{"formula": "tetragonal K3HI2", "sg": "P4/mmm", "xc": "DFT (LDA)", "ΔE_f [eV/atom]": -1.2}
{"formula": "rhombohedral HfTi4Nb2N7 (hafnium titanium niobium nitride)", "sg": "R3m", "xc": "DFT-r2SCAN", "remark": "doubtful: it includes the strain energy of another functional's geometry", "ΔE_f [eV/atom]": -1.7}
{"formula": "Na2SbNbO6", "sg": "R-3", "xc": "r2SCAN+rVV10", "ΔE_f [eV/atom]": -2.3}
{"formula": "orthorhombic AlIn3B2N6", "sg": "Amm2", "xc": "SevenNet-0 (machine-learned potential)", "remark": "doubtful: it includes the strain energy of another functional's geometry", "ΔE_f [eV/atom]": 0.3}
{"formula": "orthorhombic Au12Sn3Sb (gold tin antimonide)", "sg": "Pmm2", "xc": "DFT (LDA)", "remark": "doubtful: it includes the strain energy of another functional's geometry", "ΔE_f [eV/atom]": 0.0}
{"formula": "Mg2AuAgZn2", "sg": "P-6m2", "xc": "DFT-PBE", "ΔE_f [eV/atom]": -0.3}
{"formula": "monoclinic ordered MgS0.5Te0.5", "sg": "Cm", "xc": "SevenNet-0 (machine-learned potential)", "ΔE_f [eV/atom]": -1.1}
{"formula": "CuGaSTe", "sg": "R3m", "xc": "DFT-PBEsol", "ΔE_f [eV/atom]": -0.3}
{"formula": "Hf4Co7Ge6", "sg": "Im-3m", "xc": "DFT-PBE", "ΔE_f [eV/atom]": -0.6}
{"formula": "trigonal PdNi2 intermetallic", "sg": "P-3m1", "xc": "DFT-PBEsol", "ΔE_f [eV/atom]": 0.1}
{"formula": "δ-Ni2Al3", "xc": "WC", "remark": "doubtful: it includes the strain energy of another functional's geometry", "ΔE_f [eV/atom]": -0.6, "lab value": "formation enthalpy -67.5 kcal/mol, or -0.585 eV/atom (298 K)"}
{"formula": "Sc2CaSnO6", "sg": "R3", "xc": "MACE-MPA-0 (machine-learned potential)", "ΔE_f [eV/atom]": -3.0}
{"formula": "tetragonal K2PdH4 (potassium palladium hydride)", "sg": "I4/mmm", "xc": "DFT-PBE", "ΔE_f [eV/atom]": -0.3}
{"formula": "tetragonal ScOBiS2", "sg": "P4/nmm", "xc": "r2SCAN+D3(BJ)", "ΔE_f [eV/atom]": -1.8}
{"formula": "BaCrSb2", "sg": "I4/mmm", "xc": "DFT-r2SCAN", "remark": "doubtful: it includes the strain energy of another functional's geometry", "ΔE_f [eV/atom]": -0.6}
{"formula": "rhombohedral Nb3Mn3Al2 intermetallic", "sg": "R3m", "xc": "rSCAN", "remark": "doubtful: it includes the strain energy of another functional's geometry", "ΔE_f [eV/atom]": -0.1}